First-principles data

Formula & System & Functional & Remark & Result \\
\hline
amorphous In-Zn oxide (In:Zn = 1:2) & Zn atom (bonded to 4 O at 1.94 to 2.04 Å), defect-free, quenched sample 6 & HSE06 on r2SCAN geometries & such values missed their lab check; a learned potential made the glass; the sign means little, as η is near 1 & ⁶⁷Zn quadrupole coupling constant (C_Q) -20.0 MHz \\
amorphous InZnO_x (In/Zn = 1/5) & Zn atom (bonded to 5 O; to 4 O without the defect; 3.92 Å from the defect) at an O vacancy (charge 0; the missing O was bonded to 4 Zn; nearest metals Zn at 1.6 Å, Zn at 1.8 Å, Zn at 1.8 Å, Zn at 2.2 Å and Zn at 2.7 Å) & HSE06 on r2SCAN geometries & such values missed their lab check; a learned potential made the glass; it may ionize in a larger cell & ⁶⁷Zn quadrupole coupling constant (C_Q) 26.8 MHz \\
amorphous GaZnO_x (Ga/Zn = 1/2) & Zn atom (with a share of the trapped electrons; neighbours O at 1.90, 1.99 and 2.29 Å; nearest metal Zn at 2.40 Å; 1.69 Å from the defect) at an O vacancy (charge 0; the missing O was bonded to 1 Ga and 3 Zn; nearest metals Zn at 1.7 Å, Zn at 1.8 Å, Zn at 1.9 Å, Ga at 3.0 Å and Zn at 3.2 Å) & LAK on r2SCAN geometries & such values missed their lab check; a learned potential made the glass; includes a lasting rearrangement of the glass & ⁶⁷Zn quadrupole coupling constant (C_Q) 30.8 MHz; quadrupolar asymmetry 0.53 \\
amorphous GaZnO_x (Ga/Zn = 1/5) & Zn atom (bonded to 4 O; 3.24 Å from the defect) at interstitial H (charge +1; as a hydroxyl; nearest metals Zn at 2.4 Å, Zn at 2.6 Å, Zn at 3.1 Å, Ga at 3.1 Å and Zn at 3.1 Å) & DFT-r2SCAN & such values missed their lab check; a learned potential made the glass & ⁶⁷Zn quadrupole coupling constant (C_Q) 9.0 MHz; quadrupolar asymmetry 0.06 \\
amorphous indium gallium zinc oxide with an atomic ratio of In:Ga:Zn = 2:1:3 & Zn atom (bonded to 5 O; to 4 O without the defect; 2.41 Å from the defect) at interstitial H (charge +1; as a hydroxyl; nearest metals Ga at 2.2 Å, Zn at 2.4 Å, Zn at 2.6 Å, Ga at 2.9 Å and In at 2.9 Å) & HSE06 on r2SCAN geometries & such values missed their lab check; a learned potential made the glass & ⁶⁷Zn quadrupole coupling constant (C_Q) -29.3 MHz \\
amorphous In-Zn oxide (In:Zn = 1:3) & Zn atom (bonded to 4 O; 2.67 Å from the defect) at interstitial H (charge -1; as a hydroxyl; nearest metals Zn at 2.5 Å, Zn at 2.6 Å, Zn at 2.7 Å, Zn at 2.7 Å and In at 2.9 Å) & DFT-r2SCAN & such values missed their lab check; a learned potential made the glass; it may ionize in a larger cell; metals trap two of the electrons, and in HSE06 such forms are almost never as stable as charge +1; includes a lasting rearrangement of the glass & ⁶⁷Zn quadrupole coupling constant (C_Q) 11.0 MHz; quadrupolar asymmetry 0.67 \\
amorphous In-Ga-Zn oxide (In:Ga:Zn = 1:3:6) & Zn atom (bonded to 4 O; 3.68 Å from the defect) at an O vacancy (charge +2; the missing O was bonded to 1 Ga and 2 Zn; nearest metals Zn at 1.8 Å, Ga at 2.4 Å, Zn at 2.5 Å, Zn at 2.7 Å and Ga at 2.8 Å) & HSE06 on r2SCAN geometries & such values missed their lab check; a learned potential made the glass; includes a lasting rearrangement of the glass & ⁶⁷Zn quadrupole coupling constant (C_Q) 22.2 MHz \\
amorphous In-Zn oxide (In:Zn = 2:1) & Zn atom (bonded to 4 O; 3.29 Å from the defect) at interstitial H (charge +1; as a hydroxyl; nearest metals In at 2.6 Å, In at 2.7 Å, In at 3.0 Å, In at 3.1 Å and In at 3.1 Å) & HSE06 on r2SCAN geometries & such values missed their lab check; a learned potential made the glass; includes a lasting rearrangement of the glass & ⁶⁷Zn quadrupole coupling constant (C_Q) -34.2 MHz \\